Simulation summary

compound; symmetry; case; theory; result
A-type Lu2O3; -; (0001) biaxial strain, ε_∥ = +1.5%, ε_⊥ = 0; DFT (PBEsol); "mean nearest-neighbour (NN) spacing 2.242 Å; minimum first-shell coordination distance d_min of Lu 2.169 Å; longest Lu–X distance (X = first-shell neighbor) 2.532 Å"
cubic KSc3VP4; No. 215; (001) biaxial strain, ε_∥ = +2.4%, ε_⊥ = 0; DFT-LDA; "mean nearest-neighbour (NN) spacing 2.485 Å; minimum first-shell coordination distance d_min of Sc 2.595 Å; longest Sc–X distance (X = first-shell neighbor) 2.597 Å"
trigonal VSSe; No. 156; lattice fixed to that of SnSSe; PBE+D3(BJ); "mean nearest-neighbour (NN) spacing 2.506 Å; average of the 6 shortest interatomic distances from the V site 2.520 Å"
Ta3NbO10; Pm; +4.5% shear strain between [100] and [010]; DFT (PBE); "mean nearest-neighbour (NN) spacing 1.899 Å; minimum first-shell coordination distance d_min of O 1.797 Å; longest O–X distance (X = first-shell neighbor) 2.237 Å"
trigonal CaMg2Sb2; No. 164; lattice fixed to that of CaMg2Bi2; DFT (PBEsol); "mean nearest-neighbour (NN) spacing 2.972 Å; average of the 7 shortest interatomic distances from the Sb site 3.074 Å"
rhombohedral Mg2Sn2As3; No. 160; (10-10) biaxial strain, ε_∥ = -3%, ε_⊥ = 0; DFT (PBE); "mean nearest-neighbour (NN) spacing 2.712 Å; minimum first-shell coordination distance d_min of Mg 2.624 Å; longest Mg–X distance (X = first-shell neighbor) 2.888 Å"
monoclinic Fe6ZnSi; No. 10; +1.6% strain along the [100] axis, no transverse cell relaxation; DFT (PBE); "mean nearest-neighbour (NN) spacing 2.444 Å; minimum first-shell coordination distance d_min of Zn 2.476 Å; longest Zn–X distance (X = first-shell neighbor) 3.051 Å"
monoclinic AgAlSb4O12; No. 10; sheared by +4.5% between the [100] and [010] axes; DFT (PBEsol); "mean nearest-neighbour (NN) spacing 1.995 Å; minimum first-shell coordination distance d_min of Ag 2.263 Å; longest Ag–X distance (X = first-shell neighbor) 2.371 Å"
trigonal RbFeMo2O8; No. 164; +3% strain along the [1-100] axis, no transverse cell relaxation; DFT-LDA; "mean nearest-neighbour (NN) spacing 1.861 Å; minimum first-shell coordination distance d_min of O 1.725 Å; longest O–X distance (X = first-shell neighbor) 1.862 Å"
triclinic MgH2MoO5; No. 2; +2% strain along the [001] axis, no transverse cell relaxation; DFT (PBE); "mean nearest-neighbour (NN) spacing 1.545 Å; minimum first-shell coordination distance d_min of Mg 2.081 Å; longest Mg–X distance (X = first-shell neighbor) 2.247 Å"
trigonal Sc5AlN6; No. 156; lattice fixed to that of Ga5AlN6; DFT (PBEsol); "mean nearest-neighbour (NN) spacing 1.913 Å; average of the 4 shortest interatomic distances from the Sc site 1.956 Å"
tetragonal KCo2SbAs; No. 107; -2.25% strain along the [001] axis, no transverse cell relaxation; DFT (PBEsol); "mean nearest-neighbour (NN) spacing 2.514 Å; minimum first-shell coordination distance d_min of Sb 2.464 Å; longest Sb–X distance (X = first-shell neighbor) 2.464 Å"
triclinic CsTlAs2F12; No. 2; (001) biaxial strain, ε_∥ = -3.6%, ε_⊥ = 0; DFT (PBE); "mean nearest-neighbour (NN) spacing 1.932 Å; minimum first-shell coordination distance d_min of Tl 2.992 Å; longest Tl–X distance (X = first-shell neighbor) 3.142 Å"
TiZrSe2Te2; -; sheet; DFT (PBE); "mean nearest-neighbour (NN) spacing 2.681 Å; thickness t measured between outermost atomic centres 3.755 Å; a 3.713 Å; unit-cell edge length b 6.533 Å; average of the 6 shortest interatomic distances from the Ti site 2.666 Å"
zinc-blende CuI; -; (111) biaxial strain, ε_∥ = -2.25%, ε_⊥ = 0; DFT (PBEsol); "mean nearest-neighbour (NN) spacing 2.535 Å; minimum first-shell coordination distance d_min of I 2.535 Å; longest I–X distance (X = first-shell neighbor) 2.535 Å"
monoclinic In2GeHfO7; No. 8; (001) biaxial strain, ε_∥ = +3%, ε_⊥ = 0; DFT (PBEsol); "mean nearest-neighbour (NN) spacing 1.913 Å; minimum first-shell coordination distance d_min of Ge 1.753 Å; longest Ge–X distance (X = first-shell neighbor) 1.818 Å"
monoclinic K2CuF4; No. 12; lattice fixed to that of K2AgF4; DFT (PBE); "mean nearest-neighbour (NN) spacing 2.262 Å; average of the 2 shortest interatomic distances from the Cu site 1.884 Å"
AuCuO4Br2; -; sheet; DFT (PBE); "mean nearest-neighbour (NN) spacing 1.774 Å; thickness t measured between outermost atomic centres 2.990 Å; a 4.008 Å; unit-cell edge length b 7.304 Å; average of the 2 shortest interatomic distances from the Br site 2.496 Å"
Cd4SSeTe2; -; sheet; rev-vdW-DF2; "mean nearest-neighbour (NN) spacing 2.776 Å; thickness t measured between outermost atomic centres 9.456 Å; a 4.034 Å; unit-cell edge length b 4.040 Å; mean distance between the Cd site and its first-shell neighbors 2.832 Å"
orthorhombic Na2KSe3; No. 38; lattice fixed to that of Na2KS3; DFT (PBE); "mean nearest-neighbour (NN) spacing 2.723 Å; mean distance between the Se site and its first-shell neighbors 2.442 Å"
orthorhombic TaW2Mo2; No. 42; sheared by +0.75% between the [001] and [100] axes; DFT (PBE); "mean nearest-neighbour (NN) spacing 2.733 Å; minimum first-shell coordination distance d_min of W 2.731 Å; longest W–X distance (X = first-shell neighbor) 3.248 Å"
Ta2O5; Cm; +1.6% uniaxial strain along [001], other dimensions held; DFT (PBE); "mean nearest-neighbour (NN) spacing 1.953 Å; minimum first-shell coordination distance d_min of Ta 1.871 Å; longest Ta–X distance (X = first-shell neighbor) 2.302 Å"
zinc-blende HgSe; F-43m; +2.4% biaxial strain in the (001) plane, other dimensions held; DFT (r2SCAN); "mean nearest-neighbour (NN) spacing 2.725 Å; minimum first-shell coordination distance d_min of Se 2.725 Å; longest Se–X distance (X = first-shell neighbor) 2.725 Å"
Pd3Fe; Pm-3m; on the lattice of Ni3Fe; DFT (PBEsol); "mean nearest-neighbour (NN) spacing 2.466 Å; average of the 12 shortest interatomic distances from the Pd site 2.466 Å"
orthorhombic MnHg2Ga2; No. 69; lattice fixed to that of MnHg2Sn2; DFT (PBEsol); "mean nearest-neighbour (NN) spacing 2.613 Å; average of the 2 shortest interatomic distances from the Ga site 2.549 Å"
rhombohedral TiSiC2; No. 160; +3.6% strain along the [0001] axis, no transverse cell relaxation; DFT (PBEsol); "mean nearest-neighbour (NN) spacing 1.953 Å; minimum first-shell coordination distance d_min of Ti 2.010 Å; longest Ti–X distance (X = first-shell neighbor) 2.136 Å"
orthorhombic MoMn; No. 65; +1% strain along the [100] axis, no transverse cell relaxation; DFT (PBEsol); "mean nearest-neighbour (NN) spacing 2.558 Å; minimum first-shell coordination distance d_min of Mn 2.558 Å; longest Mn–X distance (X = first-shell neighbor) 3.101 Å"
CdI2; -; sheet, +1.5% in-plane biaxial strain; DFT (PBEsol); "mean nearest-neighbour (NN) spacing 2.989 Å; thickness t measured between outermost atomic centres 3.359 Å; minimum first-shell coordination distance d_min of Cd 2.989 Å; longest Cd–X distance (X = first-shell neighbor) 2.989 Å"
tetragonal InAlSb2; No. 115; sheared by +1.5% between the [001] and [110] axes; DFT-LDA; "mean nearest-neighbour (NN) spacing 2.692 Å; minimum first-shell coordination distance d_min of In 2.776 Å; longest In–X distance (X = first-shell neighbor) 2.785 Å"
monoclinic Pt3NiGe2Si2; No. 6; (100) biaxial strain, ε_∥ = +3%, ε_⊥ = 0; DFT (PBEsol); "mean nearest-neighbour (NN) spacing 2.433 Å; minimum first-shell coordination distance d_min of Si 2.371 Å; longest Si–X distance (X = first-shell neighbor) 2.911 Å"
β-quartz SiO2; -; -2.25% strain along the [0001] axis, no transverse cell relaxation; DFT (PBE); "mean nearest-neighbour (NN) spacing 1.614 Å; minimum first-shell coordination distance d_min of Si 1.614 Å; longest Si–X distance (X = first-shell neighbor) 1.614 Å"
rhombohedral Ga2Se3; No. 167; lattice fixed to that of Ga2S3; DFT (PBEsol); "mean nearest-neighbour (NN) spacing 2.383 Å; average of the 4 shortest interatomic distances from the Se site 2.455 Å"